Simulation summary

Q: What does DFT (r2SCAN) give for Sb2O2Se (space group I4/mmm)?
A: The net magnetic moment μ is 0.00 Bohr magnetons per atom.

Task: estimate the DFT (r2SCAN) result for GdNiAl (space group #189) (remark: the magnetic order is undecided).
Answer: net magnetic moment μ 2.45 Bohr magnetons per atom